optB88-vdW//r²SCAN+rVV10 run on clean tungsten (110) surface, reaction Mo(NtBu)2(NMe2)2 → Mo(NtBu)2(NMe2)* + NMe2* (Mo(NtBu)2(NMe2)2 = bis(tert-butylimido)bis(dimethylamido)molybdenum) at a full inhibitor layer of bis(dimethylamino)dimethylsilane (bound by SiMe2(NMe2)2 → SiC4H12N* + C2H6N*; 1.3 per nm²), less one molecule per cell,, 1.48 nm² surface unit cell (remark: not checked against measurements; an unconfirmed saddle; the inhibitors move aside, over an unknown barrier) finished: TS energy relative to separated reactants = -2.99 eV, ETS(inhibited) − ETS(uninhibited), each at its best site = 1.81 eV
optB88-vdW//r²SCAN+rVV10 run on clean ruthenium (0001) surface, reaction Hf(NEtMe)4 → Hf(NEtMe)3* + NEtMe* (Hf(NEtMe)4 = tetrakis(ethylmethylamido)hafnium) at a full inhibitor layer of 3-hexyne (bound by hexyne → C6H9* + ½ H2; 3.2 per nm²), 1.57 nm² surface unit cell (remark: not checked against measurements; from a constrained structure, not a true saddle; the inhibitors move aside, over an unknown barrier) finished: TS energy relative to separated reactants = 3.71 eV, activation barrier from the adsorbed state = 4.77 eV, ETS(inhibited) − ETS(uninhibited), each at its best site = 6.02 eV
optB88-vdW//r²SCAN+rVV10 run on a-SiO2 slab with 4.1 surface OH per nm², reaction O-[C3H9Si]* + MoO2Br2 → O-MoOBr2(O[C3H9Si])* at a full inhibitor layer of (dimethylamino)trimethylsilane (bound by SiMe3(NMe2) + H* → SiC3H9* + C2H7N; 2.8 per nm²), 1.45 nm² surface unit cell (remark: not checked against measurements; one patch of a glass that a learned potential made; the slab has a lower form) finished: TS energy relative to separated reactants = 1.09 eV, activation barrier from the adsorbed state = 1.68 eV, reaction energy before product desorption, relative to the separated reactants = -0.29 eV
rev-vdW-DF2//r²SCAN+rVV10 run on a-Al2O3 slab with 7.2 surface OH per nm², reaction O-H* + Zr(NMe2)4 → O-Zr(NMe2)3* + HNMe2 (Zr(NMe2)4 = tetrakis(dimethylamido)zirconium), 1.11 nm² surface unit cell (remark: r2SCAN+rVV10 missed its lab check on barriers; crowded by its periodic images; one patch of a glass that a learned potential made; the slab has a lower form) finished: TS energy relative to separated reactants = -1.68 eV
r²SCAN+rVV10 run on a-Si3N4 with 4.3 NH2/nm² and 4.3 NH/nm², reaction Mo(CO)6 → Mo(CO)5* + CO at a full inhibitor layer of benzenethiol (bound by PhSH + NH2* → C6H5S* + NH3; 3.4 per nm²), less one molecule per cell,, 1.16 nm² surface unit cell (remark: not checked against measurements; an unconfirmed saddle; its edge-sharing tetrahedra may be unusually reactive; one patch of a glass that a learned potential made; the slab has a lower form) finished: TS energy relative to separated reactants = 0.88 eV, activation barrier from the adsorbed state = 1.37 eV, ETS(inhibited) − ETS(uninhibited), each at its best site = 0.34 eV
rev-vdW-DF2 on r²SCAN+rVV10 geometries run on bridged organosilica glass (SiCOH) with 25% CH2 and 75% O bridges (simulated as Si32C16O48H32), reaction Si-C + H2 → Si-H + H-C of one molecule with one Si-C bond, for one 1.87 Å Si–C bond selected for low product energy, attacked Si coordinated by 2 O and 2 C, leaving C by 2 H and 2 Si, at 107°, 111° and 116° to the breaking bond (remark: barely checked against measurements; the glass is a bond-switching model; other bonds change too; probably about 0.2 eV too low, to judge by coupled cluster on molecules) finished: E(TS) − E(free molecule) − E(empty glass) = 2.80 eV, energy barrier relative to the most stable pre-reaction complex at the bond = 2.95 eV
optB88-vdW//r²SCAN+rVV10 run on a-HfO2 slab with 6.7 surface OH per nm², reaction Ru(tmm)(CO)3 → Ru(tmm)(CO)2* + CO (Ru(tmm)(CO)3 = tricarbonyl(trimethylenemethane)ruthenium) at a full inhibitor layer of butylphosphonic acid (bound by BuPO3H2 + OH* → PC4H10O3* + H2O; 3.3 per nm²), 1.19 nm² surface unit cell (remark: not checked against measurements; a higher saddle may lie on the way; an unconfirmed saddle; one patch of a glass that a learned potential made) finished: TS energy relative to separated reactants = 2.38 eV, activation barrier from the adsorbed state = 3.14 eV, ETS(inhibited) − ETS(uninhibited), each at its best site = 1.80 eV
rev-vdW-DF2//r²SCAN+rVV10 run on clean copper (111) surface, reaction Hf(NMe2)4 → C8H23HfN4* + H* (by C-H scission; Hf(NMe2)4 = tetrakis(dimethylamido)hafnium) at a full inhibitor layer of acetic acid (bound by AcOH → C2H3O2* + ½ H2; 6.7 per nm²), 1.48 nm² surface unit cell (remark: not checked against measurements; the inhibitors move aside, over an unknown barrier) finished: TS energy relative to separated reactants = 0.89 eV, activation barrier from the adsorbed state = 1.36 eV, reaction energy before product desorption, relative to the separated reactants = -0.12 eV